crystal; space group; theory; remark; formation energy [eV per atom]
WReTeSe3; Pmn21; rev-vdW-DF2; -; -0.15
NbTa4; I4/mmm, tetragonal; HSE06; doubtful: it includes the strain energy of another functional's geometry; 0.00
LaSb2Zn2Zr; P-3m1, trigonal; r²SCAN; -; -0.50
MoNi3; Pmmm, orthorhombic; r²SCAN; -; 0.04
B3InPSb3; Pmm2, orthorhombic; WC; doubtful: it includes the strain energy of another functional's geometry; 0.26
GeHfMn2N4; Cm, monoclinic; PBEsol; "not the ground state; doubtful: two programs disagree under PBEsol"; -0.11
CuPd2Zn; Fm-3m, cubic; r2SCAN+rVV10; -; -0.42
Cu5Ag; P-6m2; PBEsol; -; 0.09
AsPtSr; P-6m2, hexagonal; PBEsol+SOC; -; -0.98
Hf2S3Se; Pm, monoclinic; LDA; doubtful: it includes the strain energy of another functional's geometry; -1.60
MgS4Zn3; P3m1, trigonal; r²SCAN; -; -1.15
BaCaCdSb2; Cmc21, orthorhombic; LDA; doubtful: it includes the strain energy of another functional's geometry; -0.91